Computed values

a Pca2_1 HfO2 (001) slab in vacuum (6 cation layers) (polar axis c, 1×2 cell, with 2 × (OH⁻ added on the positive face and H⁺ added on the negative face), doped with 1 Zr for Hf per 52 Å² cell, dopants in the outermost cation layer at the polarization's positive face) was studied in one-shot HSE06 on r2SCAN+rVV10 orbitals and geometries (remark: the same calculation in r2SCAN+rVV10 missed its lab check), where its segregation energy from the film's middle (negative if favorable) equals -0.058 eV per Zr.